Simulation summary

| Crystal | Symmetry | System | Theory | Remark | Result |
|---|---|---|---|---|---|
| Si$_2$W | I4/mmm | In solute, chemical-potential range limited by precipitation of the pure elements or by vacancies forming spontaneously, without other compounds as competing phases | r²SCAN | this method missed its lab check; may not be converged with the cell's size; this route is in doubt | equilibrium activation energy of diffusion by Si vacancies, from its most stable site (W-rich) 2.26 eV; equilibrium activation energy of diffusion by Si vacancies, from its most stable site (Si-rich) 2.73 eV |
| TaSi2 | P6222 | dissolved Na, rich limits set by the pure elements or spontaneous vacancies, ignoring other compounds | RPBE on r²SCAN geometries | the same calculation in r2SCAN missed its lab check | equilibrium activation energy of diffusion by Si vacancies, from its most stable site (Ta-rich) 2.01 eV; equilibrium activation energy of diffusion by Si vacancies, from its most stable site (Si-rich) 3.35 eV |
| Si$_2$Ti | Fddd | Li solute, chemical-potential range limited by precipitation of the pure elements or by vacancies forming spontaneously, without other compounds as competing phases | optB86b-vdW on r²SCAN geometries | the same calculation in r2SCAN missed its lab check | equilibrium activation energy of diffusion by Si vacancies, from its most stable site (Ti-rich) 2.28 eV; equilibrium activation energy of diffusion by Si vacancies, from its most stable site (Si-rich) 3.62 eV |
| CoSi2 | Fm-3m | dissolved Sn, rich limits set by the pure elements or spontaneous vacancies, ignoring other compounds | RPBE on r²SCAN geometries | the same calculation in r2SCAN missed its lab check; this route is in doubt | equilibrium activation energy of diffusion by Si vacancies, from its most stable site (Co-rich) 2.48 eV; equilibrium activation energy of diffusion by Si vacancies, from its most stable site (Si-rich) 3.09 eV |
| NiSi | Pnma | Mg solute, chemical-potential range limited by precipitation of the pure elements or by vacancies forming spontaneously, without other compounds as competing phases | RPBE on r²SCAN geometries | the same calculation in r2SCAN missed its lab check; this route is in doubt | equilibrium activation energy of diffusion by Si vacancies, from its most stable site (Ni-rich) 1.93 eV; equilibrium activation energy of diffusion by Si vacancies, from its most stable site (Si-rich) 2.85 eV |
| MoSi$_2$ | I4/mmm | Ge solute, chemical-potential range limited by precipitation of the pure elements or by vacancies forming spontaneously, without other compounds as competing phases | r²SCAN | this method missed its lab check; may not be converged with the cell's size; this route is in doubt | equilibrium activation energy of diffusion by Si vacancies, from its most stable site (Mo-rich) 2.20 eV; equilibrium activation energy of diffusion by Si vacancies, from its most stable site (Si-rich) 2.91 eV |